Calculated properties

## monoclinic HfO₂, Hf-site Sr (Sr_Hf), net spin 1 μB at charge -1 and 0 μB at charge -2
HSE06 hybrid DFT results
remark: one charge is never the lowest (negative U); the host also self-traps holes; from an extrapolated curve; such barriers missed their lab check, and real ones can be far lower
hole capture barrier Eb (classical, CCD, initial charge state q = -2): 0.01 eV
Eb (Marcus), hole capture, q = -2: 0.02 eV